Crystal; Space group; measured; Method; Remark; net spin moment [Bohr magnetons per atom]
EuCu2Te2; P-3m1; -; r2SCAN+rVV10; the magnetic order is undecided; 1.40
Bi2Si3O9; P63/m; -; DFT (r2SCAN); -; 0.00
Rb2BeTiO4; F-43m; -; DFT (r2SCAN); -; 0.00
LiMo4B4; P-4m2; -; r2SCAN+rVV10; the magnetic order is undecided; 0.00
LaPt2Sn; P63/mmc; -; DFT (r2SCAN); -; 0.00
La4C2F5; Immm; -; r2SCAN+rVV10; -; 0.00
La2NdAl6; P6/mmm; -; DFT (r2SCAN); 4f moments left out; 0.00
calcite-type aluminum orthoborate; -; -; DFT (r2SCAN); -; 0.00
NaAgSc2O4; P-3m1; -; hybrid DFT (HSE06); -; 0.00
lanarkite-type dilead molybdate; -; -; DFT (r2SCAN); -; 0.00
zirconium nitride fluoride (ZrNF); Pmmn; -; r2SCAN+D4; -; 0.00
rocksalt lanthanum nitride; -; -; DFT-PBE; -; 0.00
Mg2Ni6B; Fm-3m; -; DFT (r2SCAN); -; 0.06
SrY2IrPt; Pmmn; -; r2SCAN+rVV10; -; 0.00
SrThPt2; Pmmn; -; r2SCAN+rVV10; -; 0.00
TaCrSi; Pnma; -; DFT (r2SCAN); -; 0.00
CsBiCo2O6; R-3; -; DFT (r2SCAN); -; 0.00
KAg3S2; C2/m; -; DFT (r2SCAN); -; 0.00
TlCaF3; Pm-3m; -; DFT (r2SCAN); -; 0.00
Ir6Sn4GeB2; Amm2; -; DFT (r2SCAN); -; 0.00
YCuOSe; R-3m; -; r2SCAN+rVV10; -; 0.00
cesium hexafluorozirconate (Cs2ZrF6); P-3m1; -; DFT (r2SCAN); -; 0.00
cerium arsenide (CeAs); Fm-3m; -; DFT (r2SCAN); the magnetic order is undecided; 0.00
pentalithium aluminate (Li5AlO4); Ccc2; -; DFT (r2SCAN); -; 0.00
lithium sulfate (Li2SO4); I-42m; -; DFT (r2SCAN); -; 0.00
MgNi2Ga; Fm-3m; -; DFT (r2SCAN); -; 0.00
half-Heusler MnIrSb; -; saturation moment per atom 1.27 μB (C1_b half-Heusler); DFT (r2SCAN); the magnetic order is undecided; 1.15
Na3Al2(PO4)3; C2/c; -; DFT (r2SCAN); -; 0.00
RhPdSi2; P21/c; -; DFT (r2SCAN); -; 0.00
MnGeTe2; P4/mmm; -; r2SCAN+rVV10; -; 0.00
Ca5Au4; P21/c; -; DFT-PBE; -; 0.00
LiYCu2P2; P-3m1; -; DFT (r2SCAN); -; 0.00